Computed values

one Cr atom on free-standing monolayer 1H-MoTe2 with O in place of one Te of the upper face, where it lands from above
functional: r2SCAN+rVV10
Bader charge on the Cr atom: 0.77 e
Hirshfeld moment on Cr: 4.49 μ_B
net magnetic moment (spin): 6 μ_B
minimum Cr–O separation: 1.96 Å
minimum Cr–Te separation: 2.89 Å
minimum Cr–Mo separation: 2.99 Å

one Cr atom on free-standing monolayer 1T-PtSe2 with two Se vacancies, one in each face and as close as they can be, where it lands
functional: r2SCAN+rVV10
Bader charge on the Cr atom: 0.95 e
Hirshfeld moment on Cr: 3.89 μ_B
net magnetic moment (spin): 4 μ_B
minimum Cr–Pt separation: 2.50 Å

iridium (Fm-3m), Cr solute atom at an Ir lattice site, coherent TB on (111),
functional: r2SCAN
net atomic charge of Cr from Bader analysis, site nearest the fault plane: 1.12 e
shortest interatomic distance from Cr at the site adjacent to the fault plane (closest site): 2.698 Å
Bader charge of Cr far from the fault: 1.13 e
shortest bond length of Cr in the bulk-like region away from the fault: 2.692 Å
ΔV_rel at a site remote from the fault plane: -1.6 Å^3